When GaN (hexagonal, P63mc) with 6.25% Si occupancy on the N site (2.7×10²¹ cm⁻³) (periodic dopants in charge state q = 0, undoped lattice parameters from r2SCAN, w/o SOC) is calculated with LAK on r2SCAN geometries (remark: not checked against measurements; the valence band edge is ill-defined), the computed mean energy of the second-lowest minority-spin impurity band in the gap (above the valence band edge) is 0.94 eV, the computed bottom of the second-lowest minority-spin impurity band in the gap (above the valence band edge) is 0.68 eV, the computed top of the second-lowest minority-spin impurity band in the gap (above the valence band edge) is 2.11 eV, the filling of the second-lowest minority-spin impurity band in the gap is 83 %, the share on Si of the second-lowest minority-spin impurity band in the gap is 24 % and the 2nd-lowest minority-spin in-gap IB weight on Si's neighbors is 30 %.